DFT results

VPt2Ga (space group P6_3/mmc) was studied in HSE03, where its magnetic moment equals 0.5 μB per atom.